First-principles data

## sapphire (Al2O3), C-N pair (C_O–N_O), charge +1, spin 1, about C1 symmetry, nucleus: Al with 5 O at 1.84 to 2.00 Å and 1 C at 2.14 Å, 2.14 Å from the atom with the most spin
PBEsol on HSE06 geometries results
remark: the ground state is unsure; the sign means little, as η is near 1
²⁷Al C_Q: 2.72 MHz

## wurtzite AlN in P63mc, interstitial Al, charge 0, spin 1/2, about Cs symmetry, nucleus: Al with 3 N at 1.85 to 2.00 Å and 6 Al at 2.30 to 2.57 Å, part of the defect, 2.3 Å from the atom with the most spin
r²SCAN on HSE06 geometries results
²⁷Al C_Q: -22.7 MHz
net unpaired spin inside the atomic Voronoi polyhedron: 0.159 electrons